DFT results

- TiSnSe₂Te₂ in Pm, no. 6, neutral missing Se atom (next to 2 Sn and 1 Ti), 24-atom cell, from the pure elements: rev-vdW-DF2 formation energy 1.13 eV
- Pt₄GeSi in C2/m, no. 12, neutral Pt on the Si site, 24-atom cell, from the pure elements: SevenNet-0 (machine-learned potential) (remark: doubtful) formation energy 2.90 eV
- HfZr₃O₈ in I-42m, no. 121, neutral Hf on the Zr site (site 1 of 2), 24-atom cell, from the pure elements: MS2 (remark: doubtful: it includes the strain energy of another functional's geometry) formation energy -0.12 eV
- Ti₂CN in P4/mmm, no. 123, neutral missing C atom, 32-atom cell, from the pure elements: MACE-MPA-0 (machine-learned potential) formation energy 0.98 eV
- SnSi4Ge5 in Cm, neutral Ge interstitial, 30-atom cell, from the pure elements: SCAN (remark: doubtful: it includes the strain energy of another functional's geometry) formation energy 3.57 eV
- O3-NaRhO₂ in R-3m, no. 166, neutral H interstitial, 28-atom cell, from the pure elements: SevenNet-0 (machine-learned potential) formation energy 0.29 eV
- Zr3CN2 in I4/mmm, neutral Zr vacancy (next to 1 C and 5 N), 30-atom cell, from the pure elements: PBEsol formation energy 4.45 eV
- PbSnSe₂Te, neutral missing Se atom (next to 3 Sn) in a sheet, 35-atom cell, from the pure elements: MACE-MPA-0 (machine-learned potential) (remark: doubtful) formation energy 0.75 eV